Computed values

formula & space group & method & remark & enthalpy of formation [eV atom⁻¹] \\
\hline
monoclinic Sr$_{3}$Ca$_{3}$GeO$_{8}$ & C2/m & DFT-PBEsol & - & -2.7 \\
tetragonal Li$_{2}$RaSnSe$_{4}$ & I$\bar{4}$2m & r²SCAN+D3(BJ) & - & -1.4 \\
Zr6ScGa2C3 & C2/m & DFT-PBEsol & - & -0.6 \\
orthorhombic BaMgN$_{12}$ & F222 & DFT-HSE06 & - & 0.1 \\
triclinic MgZnSi$_{2}$SbP$_{3}$ & P1 & DFT-r2SCAN & - & -0.3 \\
orthorhombic RuIrO$_{4}$ & Cmmm & DFT-r2SCAN & - & -1.1 \\
MgAlInS4 & P222 & r²SCAN+D3(BJ) & - & -1.3 \\
HfPtPdAu & I-4m2 & DFT-r2SCAN & - & -0.9 \\
Sr3CaS4 & Pm-3m & rSCAN & - & -2.4 \\
orthorhombic Pt$_{3}$Pd$_{3}$Ag$_{3}$CdIn$_{2}$ & Cmm2 & DFT (LDA) & doubtful: it includes the strain energy of another functional's geometry & -0.3 \\
tetragonal KNaLi$_{2}$Se$_{2}$ & P4mm & DFT-PBEsol & - & -1.2 \\
Sr4SnTe5 & I4/mmm & r²SCAN+SOC & doubtful: it includes the strain energy of another functional's geometry & -1.7 \\